Calculated properties

[GGA-PBEsol] tin(IV) oxide (P6_222, No. 180), at 4 GPa: computed minimum direct band gap = 2.168 eV [measured: SnO2 (rutile, P42/mnm) at ambient pressure: band gap 3.5 eV]